Simulation summary

r2SCAN gives Au5InGe (P4/mmm) a real part of the dielectric function at 633 nm of -15 and an ε_2 at 633 nm of 15.

r2SCAN gives Ag1 Mg1 (Pnma, No. 62) a real part of the dielectric function at 633 nm of -15 and an ε_2 at 633 nm of 7.4.

r2SCAN gives Ca4 Ir2 Mg3 (C2/m, No. 12) a real part of the dielectric function at 633 nm of -5.7 and an ε_2 at 633 nm of 11.

r2SCAN predicts that Ca3AlO (Pm-3m) has a real part of the dielectric function at 633 nm of 5.9 and an ε_2 at 633 nm of 5.4.

r2SCAN+rVV10 predicts that S1 Sb2 Y3 (Immm, No. 71) has a real part of the dielectric function at 633 nm of 8.6 and an ε_2 at 633 nm of 6.7.

r2SCAN gives Ni6Sn2Si (P-62m) a real part of the dielectric function at 633 nm of -4.5 and an ε_2 at 633 nm of 23.

r2SCAN predicts that Au1 La2 Pt1 (P21/m, No. 11) has a real part of the dielectric function at 633 nm of -5.3 and an ε_2 at 633 nm of 10.

r2SCAN predicts that Y3RuRh2 (Cmmm) has a real part of the dielectric function at 633 nm of -3.3 and an ε_2 at 633 nm of 11.

r2SCAN gives Cu1 Pt1 Sc2 (Fm-3m, No. 225) a real part of the dielectric function at 633 nm of -3.1 and an ε_2 at 633 nm of 5.6.

r2SCAN+rVV10 gives As4 Te3 (R-3m, No. 166) a real part of the dielectric function at 633 nm of -7.5 and an ε_2 at 633 nm of 56.

r2SCAN predicts that Pd2 Sn1 Zr2 (P4/mbm, No. 127) has a real part of the dielectric function at 633 nm of 5.1 and an ε_2 at 633 nm of 26.

r2SCAN predicts that Rh2 Ru1 Sc4 Sn1 (R-3m, No. 166) has a real part of the dielectric function at 633 nm of 0.26 and an ε_2 at 633 nm of 9.6.

r2SCAN gives Ag1 Ba2 Pd4 Sb3 (P-4m2, No. 115) a real part of the dielectric function at 633 nm of -1.4 and an ε_2 at 633 nm of 11.

r2SCAN predicts that HfNiIr (P63/mmc) has a real part of the dielectric function at 633 nm of 3.8 and an ε_2 at 633 nm of 22.

r2SCAN+rVV10 predicts that As1 S1 Sn3 Te1 (P21/m, No. 11) has a real part of the dielectric function at 633 nm of 4.1 and an ε_2 at 633 nm of 18.

r2SCAN predicts that Pt2 Sb1 (Cmc21, No. 36) has a real part of the dielectric function at 633 nm of -5.7 and an ε_2 at 633 nm of 35.